1. α-cristobalite SiO2(101) surface with 4.9 single silanol groups per nm², C atom (in C5H5Mg; bonded to H, 2 C and Mg; one of 5 alike) of the adsorbed product of the step O-H* + MgCp2 → O-Mg(C5H5)* + CpH, coverage 0.61 per nm²: PBEsol ΔSCF on r2SCAN+rVV10 geometries (remark: not checked against measurements; the product may have lower forms) ΔBE(C 1s) vs. C bonded to H, 2 C and Mg in MgCp2(g) -0.40 eV
2. beta-Si3N4, C-C pair (C_N–C_Si), charge +1, on the N site with 3 Si at 1.73 Å, atom: C with 3 N at 1.50 to 1.55 Å and 1 C at 1.68 Å, part of the defect: PBEsol ΔSCF on r2SCAN geometries (remark: such values missed their lab check) ΔEB(C 1s) relative to C_Si (q = 0) -0.17 eV
3. bare, unpassivated (110) RuAl, C atom (bonded to N and 2 C; C-N 1.35 Å, C-C 1.41 to 1.43 Å) of intact adsorbed benzotriazole, coverage 1.00 per nm²: RPBE ΔSCF on r2SCAN+rVV10 geometries (remark: not checked against measurements) core-level C 1s binding-energy shift (relative to C bonded to N and 2 C in gaseous benzotriazole, 1.36, 1.39 and 1.41 Å from its heavy neighbours, after adding the adsorbate-free surface's work function) -1.67 eV
4. Si(111) surface with each outermost Si atom capped by one H atom, C atom (in CHF2; bonded to H and 2 F, and to Si of the surface) of reacted CF2 (turned into CHF2 (with H from the slab, on Si)), coverage 0.87 per nm²: HSE06 ΔSCF on r2SCAN+rVV10 geometries (remark: not checked against measurements; other products may be lower) shift in C 1s core ionisation energy relative to carbon attached to 2 F in CF2 gas -5.39 eV
5. clean (111) surface of copper, C atom (in C2H6Si; bonded to 3 H and Si; one of 2 alike) of the adsorbed product of the step SiMe3* → SiMe2* + Me* (earlier: SiMe3(NMe2) dissociates at its bond to NMe2), coverage 1.14 per nm²: PBEsol ΔSCF on r2SCAN+rVV10 geometries (remark: not checked against measurements; the product may have lower forms) C 1s core-level shift vs. C bound to 3 H and Si in gas-phase DMATMS after adding the work function of the adsorbate-free surface -0.89 eV
6. surface-hydroxylated m-HfO2(-111) (2.3 OH_t and 2.3 OH_br per nm²), C atom (in C3H7Cl2Si; bonded to 3 H and C) of the adsorbed product of the step O-H* + Si(nPr)Cl3 → O-Si(nPr)Cl2* + HCl, coverage 0.76 per nm²: PBEsol ΔSCF on r2SCAN+rVV10 geometries (remark: not checked against measurements; the product may have lower forms) core-level C 1s binding-energy shift (relative to C bonded to 3 H and C in gaseous Si(nPr)Cl3) -1.34 eV
7. amorphous Al2O3 with 7.2 F per nm², C atom (bonded to 2 H and C, and to Al of the surface) of intact adsorbed AlEt3, coverage 0.90 per nm²: r2SCAN ΔSCF on r2SCAN+rVV10 geometries (remark: not checked against measurements; one small patch, and a learned potential made the glass; the surface is metastable, as it has a lower form; partly dissociated, with a bond stretched by over 18%; a bond of the surface opens) binding-energy shift ΔEB of the C 1s level relative to C with 2 H, C and Al as neighbors in gaseous Et3Al 1.01 eV, initial-state part of the C 1s shift (relative to C bonded to 2 H, C and Al in gaseous AlEt3) 1.95 eV, final-state (screening) part of the C 1s shift (relative to C bonded to 2 H, C and Al in gaseous AlEt3) -0.94 eV
8. clean (0001) surface of ruthenium, C atom (bonded to 3 H and N; one of 4 alike) of intact adsorbed SiMe2(NMe2)2, coverage 0.99 per nm²: PBEsol ΔSCF on r2SCAN+rVV10 geometries (remark: not checked against measurements) C 1s core-electron binding energy shift (ΔCEBE) from C attached to 3 H and one N in an isolated SiMe2(NMe2)2 molecule after adding the work function of the surface without adsorbate -0.20 eV
9. SiO2 on a 4H-SiC(1-100) substrate, C atom (bonded to 1 O at 1.47 Å and 3 Si at 1.87 to 1.90 Å; 1.1 Å into the 4H-SiC from the interface) in a stack: r2SCAN ΔSCF on HSE06 geometries (remark: atoms' shifts narrowly missed their lab check; one small model of the interface) ΔEB(C 1s) referenced to the average line position inside the 4H-SiC layer 1.51 eV
10. clean (110) surface of molybdenum, C atom (in C5H13O2Si; bonded to 2 H and 2 C) of reacted Si(nPr)(OMe)3 (split into C5H13O2Si (on Mo) and CH3O (on Mo)), coverage 0.65 per nm²: PBEsol ΔSCF on r2SCAN+rVV10 geometries (remark: not checked against measurements; other products may be lower) core-level C 1s binding-energy shift (relative to C bonded to 2 H and 2 C in gaseous Si(nPr)(OMe)3, after adding the adsorbate-free surface's work function) -0.86 eV
11. clean (111) surface of iridium, C atom (bonded to 3 H and C; one of 2 alike) of intact adsorbed iPrOH, coverage 0.98 per nm²: r2SCAN ΔSCF on r2SCAN+rVV10 geometries (remark: not checked against measurements) core-level C 1s binding-energy shift (relative to C bonded to 3 H and C in gaseous iPrOH, after adding the adsorbate-free surface's work function) -0.63 eV, initial-state part of the C 1s shift (relative to C bonded to 3 H and C in gaseous iPrOH, after adding the adsorbate-free surface's work function) 1.39 eV, final-state (screening) part of the C 1s shift (relative to C bonded to 3 H and C in gaseous iPrOH, after adding the adsorbate-free surface's work function) -2.02 eV
12. clean (0001) surface of cobalt, C atom (bonded to 3 H and O) of intact adsorbed MeOH, coverage 1.19 per nm²: r2SCAN ΔSCF on r2SCAN+rVV10 geometries (remark: not checked against measurements) core-level C 1s binding-energy shift (relative to C bonded to 3 H and O in gaseous MeOH, after adding the adsorbate-free surface's work function) -1.15 eV, initial-state part of the C 1s shift (relative to C bonded to 3 H and O in gaseous MeOH, after adding the adsorbate-free surface's work function) 1.43 eV, final-state (screening) part of the C 1s shift (relative to C bonded to 3 H and O in gaseous MeOH, after adding the adsorbate-free surface's work function) -2.58 eV
13. TiN(111) with a mixed O/OH termination (O:OH = 2:1) filling all sites of the next N layer, C atom (bonded to 3 H and N; one of 2 alike) of intact adsorbed HNMe2, coverage 1.08 per nm²: r2SCAN ΔSCF on r2SCAN+rVV10 geometries (remark: not checked against measurements; an idealized termination; at best metastable, as a reacted form is lower; the hole is probably overscreened in this small cell) core-level C 1s binding-energy shift (relative to C bonded to 3 H and N in gaseous HNMe2, after adding the adsorbate-free surface's work function) -0.45 eV, final-state (screening) part of the C 1s shift (relative to C bonded to 3 H and N in gaseous HNMe2, after adding the adsorbate-free surface's work function) -1.64 eV
14. cubic diamond (C), H interstitial defect (H_i), charge -1, atom: C with 1 H at 1.16 Å and 3 C at 1.47 Å, 1.2 Å from the defect: r2SCAN ΔSCF (remark: such values missed their lab check; it made C-H's shift too negative) C 1s BE shift vs. pristine crystal -3.92 eV
15. clean NiSi(010) slab (Miller indices referred to the Pnma cell with b shortest), C atom (bonded to 3 H and Al, and to Ni of the surface; C-Al 2.08 Å, C-surface Ni 2.20 Å) of intact adsorbed AlMe3, coverage 0.89 per nm²: PBEsol ΔSCF on r2SCAN+rVV10 geometries (remark: not checked against measurements; the thin slab distorts; the surface is metastable, as it has a lower form; at best metastable, as a reacted form is lower) ΔEB(C 1s) relative to C bound to 3 H and Al in gaseous Me3Al, after adding the work function Φ of the adsorbate-free surface -1.14 eV